Simulation summary

AM05 gives quaternary Heusler SnNiCoMn (under biaxial strain of -0.5% in the (001) plane) a density of states N(E) averaged over approximately EF ± 0.2 eV of 0.866 states/eV per atom, an average Fermi velocity of 3.269 10⁵ m/s, a degree of spin polarisation around EF of -43.96 %, a max. atomic spin moment ms of 3.319 μB, an energy relative to the unstrained structure of -0.046 meV per atom and an average in-plane stress (tensile positive) of 0.119 GPa.
HISS gives Cu2AsTe [P-6m2] (on the lattice of Pd2AsTe) a density of states N(E) averaged over approximately EF ± 0.2 eV of 0.485 states/eV per atom and an average Fermi velocity of 8.181 10⁵ m/s.